compacted amorphous SiO$_{2}$, one NH3 molecule, at rest in the lowest-energy site of one cell, centered 2.89 Å from the nearest atom of the pristine glass, shortest contact H–O 2.24 Å; r2SCAN+rVV10 (remark: the glass is a bond-switching model); 7th highest harmonic normal-mode frequency of the gas species with the glass network fixed 340 cm^-1; 8th highest harmonic normal-mode frequency of the gas species with the glass network fixed 320 cm^-1; 9th highest harmonic normal-mode frequency of the gas species with the glass network fixed 200 cm^-1; 10th highest harmonic normal-mode frequency of the gas species with the glass network fixed 140 cm^-1; 11th highest harmonic normal-mode frequency of the gas species with the glass network fixed 120 cm^-1